Calculated properties

Task: estimate the DFT-r2SCAN result for Am3GaMnS7 (space group P6_3).
Answer: ⟨q_Bader⟩(Mn) 1.24 e, ⟨q_Bader⟩(Ga) 1.31 e, ⟨q_Bader⟩(Am) 1.77 e and ⟨q_Bader⟩(S) -1.12 e

Q: What does DFT-r2SCAN give for Mg7Pr4Ge6 (space group C2/m)?
A: The ⟨q_Bader⟩(Pr) is 1.37 e, the ⟨q_Bader⟩(Mg) is 1.48 e and the ⟨q_Bader⟩(Ge) is -2.64 e.

Q: What does DFT-r2SCAN give for Ni10ZrSc (space group Pmmm)?
A: The ⟨q_Bader⟩(Sc) is 1.67 e, the ⟨q_Bader⟩(Zr) is 1.77 e and the ⟨q_Bader⟩(Ni) is -0.34 e.

Q: What does r2SCAN+U give for FeCr4F12 (space group Immm)?
A: The ⟨q_Bader⟩(Fe) is 1.62 e, the ⟨q_Bader⟩(Cr) is 1.88 e and the ⟨q_Bader⟩(F) is -0.76 e.

Task: estimate the r2SCAN+rVV10 result for CaSn2S4 (space group Pnma).
Answer: ⟨q_Bader⟩(Ca) 1.55 e, ⟨q_Bader⟩(Sn) 1.36 e and ⟨q_Bader⟩(S) -1.07 e

Task: estimate the DFT-r2SCAN result for In4IrCa (space group Pmma).
Answer: ⟨q_Bader⟩(Ca) 1.38 e, ⟨q_Bader⟩(Ir) -1.46 e and ⟨q_Bader⟩(In) 0.02 e

Task: estimate the DFT-r2SCAN result for Ni5V3Sb5 (space group C2).
Answer: ⟨q_Bader⟩(V) 1.12 e, ⟨q_Bader⟩(Ni) -0.62 e and ⟨q_Bader⟩(Sb) -0.05 e

Q: What does r2SCAN+rVV10 give for Al2Se3 (space group Imm2)?
A: The ⟨q_Bader⟩(Al) is 2.22 e and the ⟨q_Bader⟩(Se) is -1.48 e.

Task: estimate the DFT-r2SCAN result for TiSc2N3 (space group I4/mmm).
Answer: ⟨q_Bader⟩(Sc) 1.83 e, ⟨q_Bader⟩(Ti) 1.90 e and ⟨q_Bader⟩(N) -1.85 e

Task: estimate the r2SCAN+U+rVV10 result for CuRbCl3 (space group C2/c).
Answer: ⟨q_Bader⟩(Rb) 0.88 e, ⟨q_Bader⟩(Cu) 1.01 e and ⟨q_Bader⟩(Cl) -0.63 e

Task: estimate the DFT-r2SCAN result for Bi2PtMg8 (space group C2/m).
Answer: ⟨q_Bader⟩(Mg) 1.17 e, ⟨q_Bader⟩(Pt) -4.57 e and ⟨q_Bader⟩(Bi) -2.38 e

Task: estimate the DFT-r2SCAN result for CuPtSc (space group Cmcm).
Answer: ⟨q_Bader⟩(Sc) 1.66 e, ⟨q_Bader⟩(Pt) -1.53 e and ⟨q_Bader⟩(Cu) -0.13 e